Simulation summary

manganese boride MnB4 [Pnnm] by DFT-LDA (remark: doubtful: it includes the strain energy of another functional's geometry) -> ΔE_f -0.31 eV/atom
Co2Zr3Ge4 [C2/m] by r2SCAN+rVV10 (remark: doubtful: it includes the strain energy of another functional's geometry) -> ΔE_f -0.65 eV/atom
BaSrMgS2Br2 [Cmcm] by DFT (PBEsol) -> ΔE_f -2.00 eV/atom
MnCoPtGa intermetallic [F-43m] by r2SCAN meta-GGA (remark: doubtful: it includes the strain energy of another functional's geometry) -> ΔE_f -0.55 eV/atom